Computed values

We ran DFT-LDA on monoclinic (P21/c) Hf0.5Zr0.5O2 with Sn on 18.8% of the cation sites (stress-free, one quasi-random Hf13Zr13Sn6O64 cell) (remark: not checked against measurements) and found that its calculated E_gap (counting any defect levels) is 3.27 eV.